Computed values

compound, symmetry, case, theory, net spin on the atom (in its Voronoi cell) [electrons]
zincblende SiC, -, "tungsten incorporated on the silicon sublattice (W_Si), 3C polytype, charge +1, spin 1/2, about D2d symmetry, nucleus: W with 4 C at 1.99 Å, part of the defect and with the most spin", DD-PBE0 on HSE06 geometries, 0.686
α-quartz SiO2, P3221, "B on Si's site next to Hf on Si's site, charge 0, spin 1/2, about C1 symmetry, nucleus: Si with 4 O at 1.61 to 1.63 Å, 3.89 Å from the atom with the most spin", PBEsol on HSE06 geometries, -0.001
monoclinic ZrO₂, P2₁/c, "vacancy–lanthanum complex (V_O–La_Zr), charge -2, spin 1/2, on the O site with 3 Zr at a mean 2.09 Å, about C1 symmetry, nucleus: Zr with 7 O at 2.06 to 2.26 Å, 3.55 Å from the atom with the most spin", r²SCAN on HSE06 geometries, 0.010
HfSiO4, I41/amd, "P on Si's site next to Y on Hf's site, charge +1, spin 1/2, about Cs symmetry, nucleus: Hf with 8 O at 2.05 to 2.27 Å, 2.25 Å from the atom with the most spin", DD-PBE0 on HSE06 geometries, -0.009